According to harmonic transition-state theory on rev-vdW-DF2, CH3CCH* dissociation to CH2CCH* + H* over the Ru/Si-terminated CsCl-type RuSi(110) slab (remark: this method missed its lab check on barriers) has a log₁₀ of the forward rate constant kf (s⁻¹) at 200 °C of 6.1, a log₁₀ of the forward rate constant kf (s⁻¹) at 300 °C of 7.2, a log₁₀ of the forward rate constant kf (s⁻¹) at 400 °C of 7.9, a log10 of the site-normalized backward rate constant in s⁻¹ at unit coverages, 300 °C of 10.2 and a log10 of the reactive sticking coefficient at 300 °C of 0.0.
According to transition-state theory on r2SCAN+rVV10 (no better than guessing on published processes), the initial uptake of tetrakis(dimethylamido)hafnium after the inhibitor aniline (100 Pa; a layer with a one-molecule gap in each cell wherever it stays) on bare W(110) versus 4H-SiC(0001), with one H on each top Si atom (at 10 Pa precursor) (remark: this method missed its lab check on sticking probabilities; first steps on ideal surfaces, not a film's selectivity; this approach missed its lab check on selectivity; uptake on H-terminated SiC is rough; uptake on W(110) may be too high) has a log10 of the uptake rate on W(110) over that on H-terminated SiC (150 °C) of 14.5, a log10 of the uptake rate on W(110) over that on H-terminated SiC (250 °C) of 13.6 and a log10 of the uptake rate on W(110) over that on H-terminated SiC (350 °C) of 12.8.
According to HSE06 (relaxed in HSE06), an interstitial O2 molecule in a-InGaO with In:Ga = 2:1 (adjacent to a void, where the 0 charge state is a spin-triplet O2 molecule with one O coordinated to In at 2.46 Å and the other to no cation) (remark: a learned potential made the glass; not checked against measurements, and a related check on crystals missed; one site in one model) has an effective correlation energy U of 0.59 eV.
According to r2SCAN+rVV10//rev-vdW-DF2, scission of surface-bound Si(CH3)2(OH) into surface-bound Si(CH3)2 and OH on Mo(110) (remark: not checked against measurements) has a ΔE_rxn (species adsorbed separately) of -0.22 eV.
According to rev-vdW-DF2//r2SCAN+rVV10, the reaction Ru(dmbd)(CO)3 → Ru(CO)3* + dmbd* (Ru(dmbd)(CO)3 = tricarbonyl(2,3-dimethylbutadiene)ruthenium) at a full inhibitor layer of ethanol (bound by EtOH → C2H5O* + ½ H2; 6.7 per nm²) on pristine TiN(100) (slab cell with a surface area of 1.78 nm²) (remark: not checked against measurements; from a constrained structure, not a true saddle) has an apparent activation energy relative to the separated reactants of 4.39 eV, a surface reaction barrier starting from the adsorbed state of 4.77 eV and an inhibitor-induced shift in transition-state energy (inhibited minus uninhibited surface, each at its best site) of 4.88 eV.
At the ωB97M-V//ωB97X-D3(BJ) level, the gas-phase dissociation Cp⁺ → C5H4 (SMILES [C]1C=CC=C1) + H⁺ (parent molecule: cyclopentadienyl radical) (remark: not checked against measurements) shows a ΔE_diss(0 K) of 9.98 eV.
At the ωB97M-V//ωB97X-D3(BJ) level, dissociative ionization of gaseous H3PO3 to HOPHO⁺ + OH + 2e⁻ by electron impact (parent molecule: phosphonic acid) (remark: not checked against measurements) shows a 0 K thermochemical threshold energy of 13.28 eV.
According to r2SCAN+rVV10, a Si atom (in CH3Si; bonded to C, and to 2 Ru and Al of the surface) of reacted SiMeCl3 (split into CH3Si (on Al and Ru) and 3 × Cl (on Al and Ru)) on bare RuAl(110) (coverage 1.00 per nm²) (remark: other products may be lower) has a d_Si-C of 1.86 angstrom, a Si–Ru bond length to the surface of 2.26 angstrom, a Si–Al bond length to the surface of 2.65 angstrom and a perpendicular height above the outermost heavy atom of the adsorbate-free substrate of 1.8 angstrom.
At the ωB97M-V with measured sublimation enthalpies level, the reaction Ir(MeCp)(chd)(g) + 12 (CH3)2NNH2(g) → Ir(s) + 12 CH3NCH2(g) + 12 HCN(g) + 39/2 H2(g) (chd: 1,3-cyclohexadiene) (remark: this method missed its lab check) shows an enthalpy change of the reaction at 298 K of 16.25 eV.
At the rev-vdW-DF2 level, WOI3 adsorbed on Si-terminated tetragonal WSi2(112) (remark: this method missed its lab check on binding energies; the surface itself rearranges; some starts fell apart, so it may be short-lived) shows a harmonic free energy of adsorption at 10 Pa and 200 °C of -2.21 eV, a harmonic free energy of adsorption at 10 Pa and 300 °C of -1.89 eV and a harmonic free energy of adsorption at 10 Pa and 400 °C of -1.58 eV.
According to r2SCAN+rVV10, Ru on free-standing graphene with an N_4 divacancy (N substituting rim carbons) (remark: this method missed its lab check) has a binding energy at the most stable site, relative to the free atom (positive = bound) of 7.07 eV, an energy at the penetration transition state, referenced to the free atom of -7.05 eV, an energy change on moving one Ru atom from the bulk to its most stable site of -0.39 eV, an energy relative to bulk Ru at the transition state for passing through of -0.37 eV, an energy at the most stable site relative to an adatom on the pristine sheet of -5.63 eV and an energy difference between the penetration transition state and an adatom on the pristine sheet, positive if the transition state is higher of -5.61 eV.
According to ωB97X-D3(BJ), the complex formed between Si(CH3)3(OCH3) and SiH3OH in the gas phase before they react to yield Si(CH3)3(OSiH3) and CH3OH (singlet; second reactant: a molecular model of a lone silanol, in its smallest model; surface modeled: silica) has a Si-O bond length (bond that breaks during the reaction) of 1.68 angstrom, a silicon-oxygen bond order from Mayer analysis for the bond that the reaction breaks of 0.99, a H-O bond length (bond that breaks during the reaction) of 0.98 angstrom, a hydrogen-oxygen bond order from Mayer analysis for the bond that the reaction breaks of 0.92, a Si-O internuclear distance for the bond formed in going from reactants to products of 3.83 angstrom and a Mayer bond order of the Si–O bond formed in the reaction of 0.00.
According to r2SCAN with spin–orbit coupling + Boltzmann transport with a constant relaxation time, orthorhombic LaPt [Cmcm, No. 63] (relaxed using the r2SCAN functional, a the shortest axis and b the longest) (remark: the same calculation in r2SCAN missed its lab check on Hall coefficients for a constant mean free path) has a weak-field ordinary Hall coefficient at 295 K with the magnetic field along the a axis of -0.272 ×10⁻¹⁰ m³/C, an ordinary RH at 295 K (H ∥ b, low-field limit, negative if electron-like) of -1.85 ×10⁻¹⁰ m³/C, a low-field ordinary RH (295 K, H ∥ c) of -0.995 ×10⁻¹⁰ m³/C and a direction-averaged ordinary low-field Hall coefficient RH at 295 K (negative for electrons) of -1.04 ×10⁻¹⁰ m³/C.
According to PBEsol on r2SCAN geometries, an extra Cu atom in amorphous Sc2O3 (charge 0, mean over cells) (remark: not checked against measurements; a learned potential made the glass; charge or spin leaves the guest in some cells) has a migration barrier over 10 Å from the lowest-energy site of 1.27 eV.
At the DD-r2SCAN level, a Re-for-Ga substitution in monoclinic indium gallium zinc oxide (InGaZnO4) [P2/m, No. 10] (no cation disorder, net spin moment per supercell 0 μB in charge state +4 and 1 μB in charge state +3) (remark: an unsure charge correction; such values missed their lab check) shows a Franck–Condon relaxation energy in charge state +4 after a vertical transition from charge state +3 of 1.00 eV, a S (q = +4, from the q = +3 geometry) of 44, an accepting-mode phonon energy ħΩ for charge state +4, along the +4/+3 configuration coordinate of 18 meV, a Franck–Condon relaxation energy in charge state +3 after a vertical transition from charge state +4 of 1.11 eV, a S (q = +3, from the q = +4 geometry) of 44 and an accepting-mode phonon energy ħΩ for charge state +3, along the +4/+3 configuration coordinate of 21 meV.
At the DFT-r2SCAN level, a Zn atom (neighbours O at 1.93, 1.98, 2.17 and 2.37 Å; H at 1.70 Å; nearest metal Zn at 2.61 Å; 1.7 Å from the defect) at an O vacancy holding one H (charge +1; as H on metal; the missing O was bonded to 1 In, 1 Ga and 2 Zn; nearest metals Zn at 1.9 Å, Zn at 2.0 Å, Ga at 2.9 Å, Ga at 3.0 Å and In at 3.7 Å) in amorphous indium gallium zinc oxide with an atomic ratio of In:Ga:Zn = 4:2:3 (remark: such values missed their lab check; a learned potential made the glass; includes a lasting rearrangement of the glass; the sign means little, as η is near 1) shows a ⁶⁷Zn quadrupole coupling constant (C_Q) of -17.8 MHz and a quadrupole asymmetry parameter η of 0.96.
At the RPBE//r2SCAN+rVV10 level, the reaction Hf* + 4 F* + 4 SiCl4(g) → Hf vacancy + HfCl4(g) + 4 SiFCl3(g) at a top Hf atom (originally bonded to 5 F and 1 O) on non-crystalline HfO2 with 6.7 F atoms per square nanometre (A = 1.19 nm² per surface cell) (remark: r2SCAN+rVV10 missed its lab check on which materials etch; one patch of a glass that a learned potential made; the surface is metastable, as it has a lower form) shows an overall reaction energy per atom removed of 0.57 eV.
According to HSE06-D3//r2SCAN+rVV10, Mo(CO)6 on non-crystalline Si3N4 with surface densities of 4.3 NH2 and 4.3 NH per nm² (coverage 0.86 per nm², reacted: MoC6H2NO6 (with NH2 from the surface, on Si)) (remark: not checked against measurements; one small patch, and a learned potential made the glass; the surface is metastable, as it has a lower form; other products may be lower) has a reactive adsorption energy from the gas (negative if exothermic) of -0.72 eV.
At the DFT-PBEsol level, the asymmetric 35.4° grain boundary (1 -4 1)/(-11 -4 5) (Σ27) in fcc Rh (remark: not checked against measurements) shows a GB energy of 1.83 J m-2.
According to rev-vdW-DF2, the C_Al defect in the first atomic plane of the Al-terminated (001) facet of θ-CuAl2 (C does not stay on-site when relaxed) has a signed vertical distance of C above the clean slab's top atoms of -0.32 angstrom, a C displacement from the ideal lattice site of 2.08 angstrom, a minimum C–Al interatomic distance of 1.92 angstrom, a minimum C–Cu interatomic distance of 2.18 angstrom, a Bader charge of the carbon atom of -2.27 e and a maximum displacement of the host atoms of 0.49 angstrom.
According to DFT-r2SCAN, cubic copper (Cu) [Fm-3m, No. 225] (relaxed shear on the (111) plane in the [11-2] direction at a fixed hydrostatic pressure of −2 GPa, stress and strain measured from equilibrium at that pressure) has a Cu–Cu distance for the most elongated Cu–Cu neighbor pair under 12.2% shear strain of 2.671 angstrom, a Cu–Cu distance for the most elongated Cu–Cu neighbor pair under 13.1% shear strain of 2.681 angstrom, a Cu–Cu distance for the most elongated Cu–Cu neighbor pair under 14% shear strain of 2.690 angstrom, a Cu–Cu distance for the most elongated Cu–Cu neighbor pair under 15.8% shear strain of 2.710 angstrom and a Cu–Cu distance for the most elongated Cu–Cu neighbor pair under 17.5% shear strain of 2.730 angstrom.
According to ωB97M-V without VV10//ωB97X-D3(BJ), gaseous RuI2(CO) (name: carbonyldiiodoruthenium) has a permanent dipole moment of 0.19 D.
At the r2SCAN+rVV10//rev-vdW-DF2 level, CH2CCH* → CHCCH* + H* on Ru(10-11) (remark: not checked against measurements) shows a ΔE_rxn (species adsorbed separately) of -0.50 eV.
At the DFT (LDA) level, polar orthorhombic (Pca21) ZrO2 with Gd on 3.12% of the cation sites and F on 1.56% of the anion sites (stress-free, one quasi-random Zr31GdO63F cell, lowest unconstrained path found for polarization reversal in 32 formula units) (remark: not checked against measurements; its saddle is one of uniform reversal) shows a polarization switching barrier of 34.6 meV per formula unit.
According to PBE0-D3(BJ), gaseous Nb(NtBu)(OH)3 has a distance from the central Nb to the ligand N atom of 1.743 angstrom, a distance from the central Nb to the ligand O atom of 1.913 angstrom, an IAO partial charge of the central Nb atom of 1.62 e and a Bader partial charge on the Nb centre of 2.62 e.
According to DFT-HSE06, an O-site vacancy adjacent to a N-for-O substitution in monoclinic zirconium(IV) oxide [P2_1/c, No. 14] (energetically preferred configuration in each charge state) (remark: not checked against measurements) has a relaxation volume (charge state -1, electron reservoir at the VBM) of 1.0 Å^3, a relaxation volume (charge state -1, electron reservoir at the CBM) of 1.6 Å^3, a linear strain dependence of the formation energy under in-plane biaxial tension on (001), defect charge -1, Fermi level pinned at the valence band edge of -66 meV/% and a strain derivative of the defect formation energy under uniaxial tension along [100], charge state -1, Fermi level at the VBM of -54 meV/%.
According to PBEsol on r2SCAN+rVV10 geometries, a substrate-free Hf0.5Zr0.5O2 film 7 cation layers thick, cut parallel to the (201) plane of the antipolar Pbca crystal (indices defined for lattice constants 10.0, 5.2, 5.1 Å, hafnium and zirconium occupying alternate planes, nothing adsorbed) (remark: not checked against measurements) has a surface energy γ (mean of both faces) of 1.51 J m-2, a relative energy with the bulk monoclinic (P21/c) phase set to zero of 543.8 meV per cation, a total energy of the corresponding bulk phase relative to the bulk m-phase (P21/c) of 40.9 meV per cation and an absolute vacuum-level difference between the two surfaces of 0.04 eV.
According to PBEsol on HSE06 geometries, a N-for-O substitution adjacent to a Mg-for-Si substitution in alpha-quartz silicon(IV) oxide [P3_221, No. 154] (charge +1, spin 1, about C1 symmetry, nucleus: Si with 4 O at 1.59 to 1.83 Å, 2.92 Å from the atom with the most spin) (remark: the isotropic part lacks core polarization) has a ²⁹Si isotropic hyperfine coupling constant of -19.6 MHz and an A_dip(²⁹Si) (A∥ = A_iso + 2A_dip) of -2.01 MHz.
At the harmonic transition-state theory on rev-vdW-DF2 level, the elementary step CH* → C* + H* on RhAl(110) (Al/Rh-terminated) (remark: this method missed its lab check on barriers) shows a log₁₀ of the forward rate constant kf (s⁻¹) at 200 °C of -0.8, a log₁₀ of the forward rate constant kf (s⁻¹) at 300 °C of 1.6, a log₁₀ of the forward rate constant kf (s⁻¹) at 400 °C of 3.4 and a log10 of the site-normalized backward rate constant in s⁻¹ at unit coverages, 300 °C of 5.7.
At the ωB97X-D3(BJ) level, gaseous W(CO)2(N2)⁺ (quartet, cation of: dicarbonyl(dinitrogen)tungsten) shows a ZPE correction of 0.650 eV, a minimum harmonic frequency ω_min of 56 1/cm and a highest vibrational frequency in the harmonic approximation of 2453 1/cm.
According to transition-state theory on optB88-vdW//r2SCAN+rVV10, HfI4 adsorbed on a full inhibitor layer of acetic acid (bound by AcOH → C2H3O2* + ½ H2; 7.4 per nm²), less one molecule per cell, on clean W(110) (slab cell with a surface area of 1.48 nm²) (remark: not checked against measurements; with estimated vibrations) has a base-10 logarithm of the rate constant for desorption of the intact molecule in s⁻¹ at 150 °C of 11.3 and a base-10 logarithm of the rate constant for desorption of the intact molecule in s⁻¹ at 250 °C of 12.5.
According to RPBE on r2SCAN geometries, amorphous Ta4N5 with one Ta atom replaced by V (mean across local environments, one per site) (remark: not checked against measurements; a learned potential made the glass; some hops differ from the host atom's; sites were chosen for an easy hop of the host's atom) has an energy gained on bringing a Ta vacancy from far away to a neighbouring site of -0.29 eV and a vacancy-assisted diffusion activation energy measured from the Ta self-diffusion value (difference of migration barriers, less the binding to the vacancy) of -0.05 eV.